First-principles data

Compound	Symmetry	Functional	Result
C22H28I2N4O2PtS2	#2	r2SCAN+rVV10	occupation n_2p per C atom 2.7; occupied C 2p band center relative to the valence band maximum -5.09 eV; occupation n_2p per O atom 4.6; occupied O 2p band center relative to the valence band maximum -3.96 eV; occupation n_3p per S atom 4.2; occupied S 3p band center relative to the valence band maximum -2.84 eV
Mg3Rh2IrSn3	P-62m	r²SCAN	occupation n_4d per Rh atom 8.6; occupied Rh 4d band centre relative to E_F -2.42 eV; occupation n_5d per Ir atom 8.5; occupied Ir 5d band centre relative to E_F -2.62 eV; occupation n_5s per Sn atom 1.5; occupied Sn 5s band centre relative to E_F -7.99 eV
Ta3W13	#38	r²SCAN	occupation n_5d per Ta atom 4.0; occupied Ta 5d band centre relative to E_F -2.57 eV; occupation n_5d per W atom 4.9; occupied W 5d band centre relative to E_F -2.86 eV
RbTl2UCl8	#10	r2SCAN+rVV10	occupation n_4p per Rb atom 6.0; occupied Rb 4p band center relative to the valence band maximum -9.37 eV; occupation n_6s per Tl atom 1.9; occupied Tl 6s band center relative to the valence band maximum -3.09 eV; occupation n_6p per Tl atom 0.7; occupation n_6d per U atom 2.4
PdAg2	I4/mmm	r²SCAN	occupation n_4d per Pd atom 9.5; occupied Pd 4d band centre relative to E_F -2.07 eV; occupation n_4d per Ag atom 9.9; occupied Ag 4d band centre relative to E_F -4.53 eV
C7H7ClN4	#14	r2SCAN+rVV10	occupation n_3p per Cl atom 5.8; occupied Cl 3p band center relative to the valence band maximum -0.22 eV
Ta10Ga6N	P-31m	r²SCAN	occupation n_5d per Ta atom 3.9; occupied Ta 5d band centre relative to E_F -2.42 eV; occupation n_4s per Ga atom 1.0; occupied Ga 4s band centre relative to E_F -7.40 eV; occupation n_4p per Ga atom 2.4; occupied Ga 4p band centre relative to E_F -3.15 eV
ZrCu5	#191	r²SCAN	occupation n_4d per Zr atom 3.2; occupied Zr 4d band centre relative to E_F -2.37 eV; occupation n_3d per Cu atom 9.7; occupied Cu 3d band centre relative to E_F -3.29 eV